Simulation summary

Q: What does PET-OMAD-S+D3(BJ) (machine-learned potential) give for Cl (Cmce) (at 8 GPa)?
A: The lowest zone-centre optic mode frequency (negative when imaginary) is 51.32 cm^-1.

Q: What does PBEsol give for In2Ga5Sb7 (I-4m2)?
A: The formation enthalpy is -0.09 eV atom⁻¹.

Task: estimate the HISS result for Ca2La4Sn2CN (I4/mmm).
Answer: lowest zone-centre optic mode frequency (negative when imaginary) 38.26 cm^-1

Q: What does HSE06 give for Cu3AsTe2Se2 (C2)?
A: The formation enthalpy is -0.18 eV atom⁻¹.

Q: What does r²SCAN+D3(BJ) give for Ga2Se2S (Cm) (-3% biaxial strain in the (100) plane) (remark: without LO-TO splitting)?
A: The highest optical phonon frequency at Γ is 364 cm^-1.

Task: estimate the r²SCAN result for CdZnTe2 (Pmn21).
Answer: V/N 31.8 Å³ per atom

Task: estimate the LDA result for α-HgS.
Answer: theoretical electronic band gap 0.89 eV
In the lab, it shows a band gap of 2.0 eV (α (cinnabar, hexagonal)).

Task: estimate the Stillinger-Weber (force field) result for Zn8S6TeSe (Pm) (remark: without LO-TO splitting).
Answer: highest optical phonon frequency at Γ 454 cm^-1

Task: estimate the LDA result for Sn2HfO6 (P-31m) (remark: without LO-TO splitting).
Answer: highest optical phonon frequency at Γ 723 cm^-1

Task: estimate the r²SCAN result for Cu2HfLa (P4/mmm).
Answer: V/N 20.0 Å³ per atom

Q: What does HSE06 give for Bi2NbHf3P2 (P3m1)?
A: The DOS near EF (about ±0.2 eV) is 0.282 states/eV per atom.

Task: estimate the LDA result for MnMgO2 (P4/mmm) (remark: not the ground state).
Answer: magnetic moment per atom 1.03 μB/atom

Q: What does AM05 give for stannite-type SnZnCu2S4 (remark: doubtful: the gap is so narrow that the bands may be crossed or inverted)?
A: The theoretical electronic band gap is 0.13 eV.

Q: What does PBEsol give for Fe2LiIO6 (R3) (on the lattice of LiNi2IO6) (remark: without LO-TO splitting)?
A: The highest optical phonon frequency at Γ is 602 cm^-1.

Q: What does GLLB-SC give for ZnMgSeTe (R3m)?
A: The mh* (harmonic average over directions) is 0.289 m_e.

Task: estimate the PBEsol result for Li2RbSbBr6 (R-3).
Answer: electron effective mass 0.72 m_e

Q: What does PBEsol give for MgZnO2 (R3m) (at 5 GPa)?
A: The lowest zone-centre optic mode frequency (negative when imaginary) is 109.0 cm^-1, the lattice thermal conductivity (κxx + κyy + κzz)/3 at 300 K is 44.37 W m-1 K-1, the phonon thermal conductivity κph in the plane normal to c at 300 K is 50.27 W m-1 K-1, the lattice thermal conductivity parallel to c (300 K) is 32.55 W m-1 K-1 and the average lattice thermal conductivity of the isotopically pure crystal at 300 K is 48.77 W m-1 K-1.

Task: estimate the PBEsol result for PdAgCo8 (C2/m).
Answer: mass density 9.849 g/cm³, average nearest-neighbor distance 2.409 angstrom, cell length a 4.309 angstrom, lattice constant b 13.04 angstrom, unit-cell parameter c 4.307 angstrom and β (conventional cell) 107.1 deg

Q: What does HSE06 give for ZnTi2N MAX phase (+1% biaxial strain in the (0001) plane) (remark: without LO-TO splitting)?
A: The highest optical phonon frequency at Γ is 610 cm^-1.

Q: What does HSE03 give for ZrS (P4/nmm)?
A: The theoretical electronic band gap is 0.00 eV.
In experiments on ZrS (NaCl type, Fm-3m), the band gap is 0 eV (a metal, no gap).

Task: estimate the HSE06 result for Ru2NiPt (P4/mmm).
Answer: V/N 13.1 Å³ per atom

Q: What does PBEsol give for Ti6In2N (P-3m1) (on the lattice of Ti6Al2N)?
A: The DOS near EF (about ±0.2 eV) is 1.129 states/eV per atom.

Q: What does r²SCAN+D3(BJ) give for BaSeSO6 (R3) (+1.6% biaxial strain in the (0001) plane)?
A: The V/N is 22.9 Å³ per atom.

Q: What does r²SCAN give for Sc3P2Se (Immm)?
A: The formation enthalpy is -1.83 eV atom⁻¹.